Calculated properties

SevenNet-0 (machine-learned potential) predicts that CoNi₃Al₄ (P4/mmm) (P = 1.5 GPa) has a volume per atom of 11.8 Å³/atom. GGA-PBE gives GaAlBN₃ (P3m1) (P = 4.5 GPa) an average electron effective mass of 0.38 m_e. TPSS gives Au₃In₄Sn₂ (P-3m1) (P-3m1 ordered phase, 67% dissimilar pairs) a mean density of states in a window of roughly ±0.2 eV centred on EF of 0.359 states/eV per atom and an E − E(P3m1 ordering) of -0.488 meV atom⁻¹. LDA predicts that SiGe (Imm2) has a Hill-averaged shear modulus GH of 62.03 GPa, an aggregate Young's modulus Y (VRH) of 149.8 GPa, a Poisson's ratio (Voigt–Reuss–Hill average) of 0.208, a Vickers hardness predicted by an empirical model of 9.366 GPa and a longitudinal sound speed in the polycrystalline material of 6.437 km s⁻¹. GGA-PBEsol gives an ultrathin sheet of VSe₂ (strained +0.8% along both in-plane axes) (remark: not the ground state; without LO-TO splitting) a highest optical phonon frequency at Γ of 361 cm-1. PET-OMAD-S (machine-learned potential) predicts that LiIn3 (Pm-3m) (on the lattice of YIn3) has a Hill-averaged shear modulus GH of 10.76 GPa, an aggregate Young's modulus Y (VRH) of 28.95 GPa, a c11 of 46.43 GPa, a c12 of 23.55 GPa, a c44 of 10.33 GPa and a Poisson's ratio (Voigt–Reuss–Hill average) of 0.345. r²SCAN gives PdSnSb₂ (R3m) a mean density of states in a window of roughly ±0.2 eV centred on EF of 0.386 states/eV per atom and a Fermi velocity averaged over the Fermi surface of 7.434 10⁵ m/s. GGA-PBEsol gives MgZn₄O₅ (C2/m) (biaxially strained by -0.5% in the (001) plane) an E(ε) − E(0) of 0.433 meV atom⁻¹ and a half-trace of the in-plane stress tensor (compression negative) of -1.422 GPa.